Computed values

crystal	symmetry	system	method	remark	VBM depth below vacuum [eV]	measured
In₂S₂Se	C2	(100) slab, film thickness 9.9 Å	rVV10	-	6.02	-
WSSe	P3̄m1	two-dimensional crystal, 2-layer stack	PBE	-	4.48	-
fluorite CdF2	Fm-3m	(111) surface, 12.7 Å film	PBEsol	-	8.23	CdF2 (Fm-3m): ionisation energy = 11.7 eV (photoemission threshold, Ar-sputtered and annealed surface, UPS)
Al₂GaP₂As	Imm2	(010) slab, film thickness 7.9 Å	RPBE+D3	-	5.24	-
3R-molybdenum diselenide	-	two-dimensional crystal, 4-layer stack	optB86b-vdW	doubtful	4.94	-
LuTlPI	R3m	two-dimensional crystal, 1-layer slab	rev-vdW-DF2	doubtful	5.51	-
HfSiC₂	P3m1	(112̄0) slab, film thickness 8.2 Å	HSE06@PBE	-	4.02	-
In₃Al₂AsSb₄	R3m	(112̄0) slab, film thickness 8.9 Å	r2SCAN	-	5.00	-
MgZn4SSe4	R3m	(11-20) surface, 8.1 Å film	BLYP	-	5.58	-
Ga₂SeS	Cm	two-dimensional crystal, 2-layer stack	r²SCAN+D3(BJ)	doubtful	5.75	-
Cd₂PbBr₆	-	two-dimensional crystal	WC	-	6.92	-
Hf2ZrS4Te2	-	sheet	HSE06@PBE	-	6.02	-
Bi₂Te₂Se	-	neutral Bi(Te) center in a sheet, supercell size: 35 atoms	HSEsol	doubtful	5.89	-
CdHgSe₂	P3m1	(112̄0) slab, film thickness 4.3 Å	PW91	-	5.60	-
GaAlN₂	P3m1	(112̄0) slab, film thickness 7.9 Å	PBE	-	5.68	-
CdHgSTe	R3m	(11-20) surface, 6.5 Å film	r2SCAN	-	5.61	-
monoclinic aluminum niobate	C2/m	(100) slab, film thickness 17.4 Å	PBE	-	7.73	-
wurtzite CdTe	P63mc	(10-10) surface, 15.9 Å film	PBEsol	-	5.25	CdTe (phase not stated): ionisation energy = 5.78 eV (photothreshold)
HfSSe	P2/m	two-dimensional crystal, 1-layer slab	LDA	-	5.98	-
NaLuO₂	I4₁/amd	(001) slab, film thickness 7.5 Å	PBE0@PBE	-	6.16	-
Mg₃H₂Cl₄	I4/mmm	(100) slab, film thickness 7.3 Å	PBEsol	-	7.36	-
rocksalt lead selenide	-	(001) slab, film thickness 12.5 Å	PBE	-	4.53	-
Sn₃CGe₂	P3m1	(112̄0) slab, film thickness 4.1 Å	PBEsol	-	4.55	-
zinc tin antimonide	-	(110)-oriented slab, roughly 9 angstroms thick	PBEsol	-	4.51	-